1. InGaZnO4 with an amorphous structure, 12 non-hydroxyl O atoms (those within 4 Å of the defect) at interstitial H (charge -1; as a hydroxyl; nearest metals Ga at 2.4 Å, Zn at 2.7 Å, In at 2.7 Å, Ga at 2.9 Å and Ga at 3.0 Å): DFT (r2SCAN) (remark: not checked against measurements; a learned potential made the glass; metals trap two of the electrons, and in HSE06 such forms are almost never as stable as charge +1; includes a lasting rearrangement of the glass; without the cell's charged background, about 0.2 eV higher per unit of positive charge) average initial-state O 1s BE shift vs. the same atoms in the defect-free cell -0.04 eV